Computed values

Compound; Symmetry; Case; Functional; Result; experiment
RbNaS; P4/nmm; -; r²SCAN; "a-axis lattice constant 4.690 angstrom; lattice parameter c 7.556 angstrom"; a = 4.711, c = 7.56 Å (anti-PbFCl)
HfSTe; P3m1; isolated sheet, 1 layer thick; r2SCAN+D3(BJ); cleaving energy 0.3 J m⁻²; -
Ba3Ta4O12; Im-3m; S substituting for O, 8.33% S; rMS-RPBEl; density of states within about 0.4 eV of the Fermi energy 0.204 states/eV per atom; -
SbVO4; I41md; -; r2SCAN+D3(BJ)-ATM; maximum spin magnetic moment on a single atom 1.620 Bohr magnetons; -